a mean-field microkinetic model on r2SCAN+rVV10//rev-vdW-DF2 (worse than guessing on published processes) run on thermal ALD of Mo on Mo(110) from MoCp2Cl2, then O2, then H2, doses: 10 Pa for 2 s then 100 Pa for 10 s then 100 Pa for 10 s, with 5 s purges (remark: this model missed its lab check; the precursor already loosens a ligand as it lands; the model has no sink for the precursor's carbon, so any that stays limits growth; saturation is unsure, as dense layers rebuild the surface; no growth of Mo, with solid C favoured; that may be false, as this functional puts deposition too far uphill) finished: net per-cycle Mo growth at 100 °C = 0.00 atoms/nm², net per-cycle Mo growth at 200 °C = 0.00 atoms/nm²
a mean-field microkinetic model on optB88-vdW//rev-vdW-DF2 (worse than guessing on published processes) run on thermal Mo(CO)6/SiH2I2 ALD of MoSi2 on tetragonal MoSi2(110) with Mo/Si termination, doses: 10 Pa for 2 s then 100 Pa for 10 s, with 5 s purges (remark: this model missed its lab check; growth from the precursor alone may be false; the model has no sink for the precursor's carbon, so any that stays limits growth; some by-products' volatility is assumed; no growth of MoSi2, with solid SiC favoured; that may be false, as this functional puts deposition too far uphill) finished: net per-cycle Mo growth at 100 °C = 0.00 atoms/nm², net per-cycle Si growth at 100 °C = 0.00 atoms/nm²
a mean-field microkinetic model on rev-vdW-DF2 (worse than guessing on published processes) run on Mo5Si3 thermal ALD with alternating MoO2Cl2 and SiH3CH3 pulses, MoO2Cl2 first, on Si-terminated Mo5Si3(110), doses: 10 Pa for 2 s then 100 Pa for 10 s, with 5 s purges (remark: this model missed its lab check; some by-products' volatility is assumed; saturation is unsure, as dense layers rebuild the surface; no growth of Mo5Si3, with solid C favoured; that may be false, as this functional puts deposition too far uphill) finished: net per-cycle Mo growth at 100 °C = 0.00 atoms/nm², net per-cycle Si growth at 100 °C = 0.00 atoms/nm², net per-cycle Mo growth at 200 °C = 0.00 atoms/nm², net per-cycle Si growth at 200 °C = 0.0093 atoms/nm²